Simulation summary

HSE06 run on HfO2 (monoclinic, (001) orientation) on SiO2 (amorphous), Si atom (bonded to 3 O at 1.62 to 1.63 Å and 1 Si at 2.60 Å; 1.3 Å from the defect's centre; 3.5 Å into the amorphous SiO2 from the interface) at an O vacancy (charge 0; 3.4 Å into the amorphous SiO2 from the interface) in a stack (remark: one small model of the interface) finished: Si IAO charge (ground state) = 1.40 e
HSE06 run on SiO2 on Si(001) under 1.5% biaxial tension, Si atom (bonded to 3 Si at 2.37 to 2.48 Å; 2.1 Å from the defect's centre; 8.6 Å into the Si from the interface) at a Si vacancy (charge +1; spin moment 1 μB; 7.6 Å into the Si from the interface) in a stack (remark: one small model of the interface) finished: Si IAO charge (ground state) = 0.00 e
HSE06 run on amorphous Hf0.5Zr0.5O2 on amorphous SiO2, Si atom (bonded to 4 O at 1.59 to 1.71 Å; 2.1 Å from the defect's centre; 1.7 Å into the amorphous SiO2 from the interface) at an O vacancy (charge +2; 0.3 Å into the amorphous Hf0.5Zr0.5O2 from the interface) in a stack (remark: one small model of the interface; includes a wider rearrangement of the stack; atoms move off their sites) finished: Si IAO charge (ground state) = 1.80 e
HSE06 run on HfO2/SiO2 on Si(001), Si atom (bonded to 3 O at 1.66 to 1.67 Å and 1 Hf at 3.08 Å; 1.4 Å from the defect's centre; 2.6 Å into the amorphous SiO2 from the Si/SiO2 interface at the channel's lower face) at an O vacancy (charge 0; 2.6 Å into the amorphous SiO2 from the SiO2/HfO2 interface nearest the channel's lower face) in a stack (remark: one small model of the interface) finished: Si IAO charge (ground state) = 1.04 e